First-principles data

| Formula | Symmetry | System | Functional | Remark | Result |
|---|---|---|---|---|---|
| Cr2AlSi3 | P4mm | - | r²SCAN | - | spin-wave stiffness 452 meV Å²; exchange stiffness constant 2.5 pJ/m |
| MgVSi2O6 | C2/c | - | r²SCAN with spin–orbit coupling | - | mL(V) with the spin axis along [1 0 0.63] -0.025 Bohr magnetons |
| Hg3ZnS4 | P-43m | native Hg interstitial, under the most favorable growth conditions for the defect | r²SCAN+rVV10 with HSE06 band edges | further charges may be stable | E_form (EF at midgap) 0.55 eV |
| Ti2Mn3Ge | R-3m | - | r²SCAN with spin–orbit coupling | - | magnetic anisotropy constant K 0.070 MJ/m³; E_MAE 0.012 meV per magnetic atom |
| Pd4AgAu | Cmmm | - | r²SCAN | - | asymmetry parameter of the electric field gradient at Ag 0.23; Vzz at the Au nucleus -3.00 ×10²¹ V/m²; asymmetry parameter of the electric field gradient at Au 0.63; modulus of the gold nuclear quadrupole coupling e²Qq/h 39.7 MHz; highest zero-field quadrupole resonance frequency of the Au nuclei 21.1 MHz |
| SrYAg | I4mm | - | r²SCAN | - | net magnetization 0.00 μB per atom |
| HgSnTeO6 | P-31c | - | r²SCAN | - | Vzz at the Hg nucleus -1.75 ×10²¹ V/m²; asymmetry parameter of the electric field gradient at Hg 0.00; modulus of the mercury nuclear quadrupole coupling e²Qq/h 16.3 MHz; highest zero-field quadrupole resonance frequency of the Hg nuclei 8.17 MHz |
| HgSnF6 | R-3 | - | r²SCAN | - | Vzz at the Hg nucleus -4.52 ×10²¹ V/m²; asymmetry parameter of the electric field gradient at Hg 0.00; modulus of the mercury nuclear quadrupole coupling e²Qq/h 42.3 MHz; highest zero-field quadrupole resonance frequency of the Hg nuclei 21.2 MHz |
| VNi2Ir | I-4m2 | 193Ir Mössbauer spectrum | r²SCAN | - | ΔEQ(Ir) 0.05 mm/s; Vzz at the Ir nucleus 0.30 ×10²¹ V/m²; asymmetry parameter of the electric field gradient at Ir 0.00 |
| SrLa2Bi2 | P4/mbm | - | r²SCAN+rVV10 | - | Vzz at the Sr nucleus 0.39 ×10²¹ V/m²; asymmetry parameter of the electric field gradient at Sr 0.69; modulus of the strontium nuclear quadrupole coupling e²Qq/h 2.85 MHz; highest zero-field quadrupole resonance frequency of the Sr nuclei 0.457 MHz; Vzz at the La nucleus -7.52 ×10²¹ V/m²; asymmetry parameter of the electric field gradient at La 0.68 |
| Ta2NiSe7 | C2/m | hole carriers | r²SCAN with spin–orbit coupling | The undoped crystal's own electrons and holes change the coefficient by 10 μV/K or more up to 10²⁰ per cm³ at 300 K, up to 10²¹ at 600 K and up to 10²¹ at 900 K, and the second set's often at heavier doping and lower temperature too. Those values, of which some even have their sign reversed, hang on the overlap, and on giving electrons and holes the same relaxation time. r2SCAN can close a real gap. HSE06 gives these bands no gap | thermopower at 300 K for a doping level of 1e+20 cm⁻³ -4 μV K⁻¹; thermopower at 300 K for a doping level of 1e+21 cm⁻³ 24 μV K⁻¹ |
| Mg2IrSi2 | P4/mbm | - | r²SCAN | - | Vzz at the Ir nucleus 40.4 ×10²¹ V/m²; asymmetry parameter of the electric field gradient at Ir 0.00 |
| Cu2ZnSiSe2S2 | Fmm2 | - | GW (G0W0 from r²SCAN) | - | calculated minimum vertical gap between the valence and conduction bands 2.07 eV; calculated energy gap including spin-orbit interaction 2.06 eV; calculated lowest direct energy gap with spin–orbit effects 2.06 eV |
| Cu(O2)F2 | C2/m | - | r²SCAN+rVV10 shifted to the HSE06 gap | - | refractive index at 589 nm in a direction 42° from the a axis 1.41; n(589 nm, E nearly ⊥ ac) 1.55; refractive index at 45° from [001] at a wavelength of 589 nm 1.62 |
| InAlAs2(001) contacted by Ca | - | - | r²SCAN with HSE06 band edges | this method failed a lab check: a barrier's change between two contacts on one III–V crystal; this method failed a lab check: a barrier's change between two nitrides or other such compounds on Si or Ge | n-SBH 0.09 eV; p-SBH 1.27 eV |
| CaNi2(O2)(PO4)2 | Fddd | - | r²SCAN+U | - | calculated VBM–CBM gap 0.00 eV |
| HgCdS2 | P-4m2 | - | r²SCAN+rVV10 | - | Vzz at the Hg nucleus -0.49 ×10²¹ V/m²; asymmetry parameter of the electric field gradient at Hg 0.00; modulus of the mercury nuclear quadrupole coupling e²Qq/h 4.55 MHz; highest zero-field quadrupole resonance frequency of the Hg nuclei 2.28 MHz |
| LaZnSn | P6_3/mmc | - | HSE06 with spin–orbit coupling | - | undoped thermopower S at 300 K with relaxation time inversely proportional to the DOS -5 μV K⁻¹; undoped thermopower S at 600 K with relaxation time inversely proportional to the DOS -6 μV K⁻¹ |
| Ag5Au2Zn5 | C2/m | recoil-free γ-ray resonance absorption by gold-197 | r²SCAN | - | ΔEQ(Au) 0.71 mm/s; Vzz at the Au nucleus 6.58 ×10²¹ V/m²; asymmetry parameter of the electric field gradient at Au 0.25 |
| SiO2(100) [I-42d]/orthorhombic InS(010) junction | - | - | r²SCAN+rVV10 | - | work of interfacial separation 0.81 J m-2; dipole potential step across the interface -0.69 eV |
| MgIr2Zn6 | R-3m | - | r²SCAN | - | Vzz at the Ir nucleus -8.03 ×10²¹ V/m²; asymmetry parameter of the electric field gradient at Ir 0.00 |
| Sc4Co2IrCu | R-3m | - | r²SCAN | - | modulus of the iridium nuclear quadrupole coupling e²Qq/h 46.6 MHz; highest zero-field quadrupole resonance frequency of the Ir nuclei 26.2 MHz |
| Ag8Te3Se | P1 | conduction electrons | HSE06 with spin–orbit coupling | - | maximum power factor per unit relaxation time (PF/τ) for Seebeck magnitudes ≥ 100 μV/K at 900 K 8.9 ×10¹⁰ W/(m K² s) |
| C18H15ClN2 | P-1 | - | r²SCAN+rVV10 shifted to the HSE06 gap | - | νd 8.7 |